Simulation summary

With PBEsol, we obtain for hexagonal TaNbN2 (P-6) a density of states within about 0.4 eV of the Fermi energy of 0.133 states/eV per atom.
With rev-vdW-DF2, we obtain for MoGe (P213) a density of states within about 0.4 eV of the Fermi energy of 0.723 states/eV per atom.